Within PET-OMAD-S (machine-learned potential), Br3Cl3STl2 (space group Fmm2, no. 42) (remark: doubtful: the cell and its end members may not have kept one structure) is found to have a ΔE_mix vs. Fm-3m Tl2SCl6 and Fm-3m Tl2SBr6 of 3.561 meV per atom.